With r2SCAN meta-GGA, we obtain for SrCu5P3 [Cmcm, No. 63] a reflectance trough wavelength of 670 nm and a reflectance at the dip minimum of 33 %.